When trigonal Cd2SSe [P3m1, no. 156] (-4.5% (0001) biaxial strain, out-of-plane dimension fixed) is calculated with PBE (remark: without LO-TO splitting), the highest-frequency Γ mode without LO–TO splitting is 286 cm-1.

When hexagonal PbCdCa [P-62m, no. 189] is calculated with PBEsol, the mean density of states in a window of roughly ±0.2 eV centred on EF is 0.205 states/eV per atom.